Computed values

tetragonal TiPbO₃ (P4mm), substitutional Ni on the Pb site
functional: hybrid DFT (HSE06)
remark: this method missed its lab check
maximum stable charge state, q_max: 1 e

polar orthorhombic ZrO₂, substitutional Rh on the Zr site
functional: r2SCAN with HSE06 band edges
remark: a charge may not be stable; the carriers may be the host's own
maximum stable charge state, q_max: 3 e

4H-SiC (P6₃mc), interstitial Fe
functional: hybrid DFT (HSE06)
remark: a lower state may be missing; this method missed its lab check
maximum stable charge state, q_max: 2 e

zinc-blende CdS (F4̄3m), substitutional Li on the Cd site
functional: hybrid DFT (HSE06)
remark: not checked against measurements
maximum stable charge state, q_max: 1 e
lower end of the stable charge-state range: -1 e

sphalerite ZnSe, substitutional Ru on the Zn site
functional: DD-RSH-CAM
maximum stable charge state, q_max: 2 e
lower end of the stable charge-state range: -1 e

3R-InSe, interstitial Mg
functional: DD-RSH-CAM
remark: a lower state may be missing; a further charge may be stable; this method missed its lab check
maximum stable charge state, q_max: 2 e
lower end of the stable charge-state range: 0.00 e

zinc-blende Ge₀.₅Si₀.₅, substitutional Br on the Ge site
functional: DD-RSH-CAM
remark: a charge may not be stable
maximum stable charge state, q_max: 2 e
lower end of the stable charge-state range: -1 e

orthorhombic GeAsSe (Pnna), substitutional H on the Se site
functional: DD-RSH-CAM
remark: this method missed its lab check
maximum stable charge state, q_max: 1 e
lower end of the stable charge-state range: -1 e

monoclinic HfO₂ (P2₁/c), substitutional B on the O site, Wyckoff position 4e, coordinated by 3 Hf and 1 O at an average distance of 2.19 Å
functional: DD-RSH-CAM
remark: a further charge may be stable
maximum stable charge state, q_max: 5 e
lower end of the stable charge-state range: -3 e

orthorhombic ordered Hf₀.₅Zr₀.₅O₂ (Cmmm), substitutional Sc on the Hf site
functional: DD-RSH-CAM
remark: a lower state may be missing; the carriers may be the host's own; a charge may not be stable; a further charge may be stable; this method missed its lab check
maximum stable charge state, q_max: 1 e

rhombohedral ordered PbZr₀.₅Ti₀.₅O₃ (R3m), interstitial As
functional: hybrid DFT (HSE06)
remark: a lower state may be missing; a further charge may be stable; this method missed its lab check
maximum stable charge state, q_max: 5 e

cubic Y2O3 (Ia-3), interstitial Cu
functional: DD-RSH-CAM
remark: a lower state may be missing; the carriers may be the host's own; a charge may not be stable; a further charge may be stable; this method missed its lab check
maximum stable charge state, q_max: 3 e

anatase TiO₂ (I4₁/amd), substitutional B on the O site
functional: r2SCAN with HSE06 band edges
maximum stable charge state, q_max: 5 e
lower end of the stable charge-state range: 0.00 e

diamond-cubic Ge, interstitial Au
functional: DD-RSH-CAM
remark: a lower state may be missing; a charge may not be stable; this method missed its lab check
maximum stable charge state, q_max: 1 e

CuAu-ordered GaAlAs2 (P-4m2), interstitial C, an ordered alloy
functional: r2SCAN with HSE06 band edges
remark: a lower state may be missing
maximum stable charge state, q_max: 1 e
lower end of the stable charge-state range: -2 e

alpha-Si₃N₄ (P31c), substitutional In on the Si site, Wyckoff position 6c, coordinated by 4 N at an average distance of 1.74 Å
functional: DD-RSH-CAM
remark: the carriers may be the host's own; a charge may not be stable; this method missed its lab check
maximum stable charge state, q_max: 1 e
lower end of the stable charge-state range: -3 e